tetragonal strontium titanium trioxide, vacancy on the Sr sublattice, charge -1, spin 1/2, about C1 symmetry, nucleus: Sr with 12 O at 2.63 to 2.88 Å, 2.78 Å from the atom with the most spin; DD-PBE0 on HSE06 geometries (remark: this charge is never the stable one; some of the distortion may be the host's own; the isotropic part lacks core polarization); isotropic hyperfine interaction constant A<sub>iso</sub> for ⁸⁷Sr: 1.13 MHz; ⁸⁷Sr anisotropic hyperfine coupling b (A∥ = a + 2b): -0.04 MHz